First-principles data

We ran optB88-vdW on Ga$_{4}$InAlP$_{2}$Sb$_{4}$ (Cm) (remark: doubtful: it includes the strain energy of another functional's geometry) and found that its energy relative to the composition-weighted average of InGa$_{2}$PSb$_{2}$ and AlGa$_{2}$PSb$_{2}$ in their P3m1 forms is 1.216 meV/atom.